First-principles data

Crystal & Space group & Functional & Remark & Alloy formation enthalpy from the Amm2 parent compounds B$_{3}$AlNP$_{3}$ and B$_{3}$AlNAs$_{3}$ [meV/atom] \\
\hline
B$_{3}$AlNAsP$_{2}$ & Pm & DFT (LDA) & doubtful: it includes the strain energy of another functional's geometry & 21.11 \\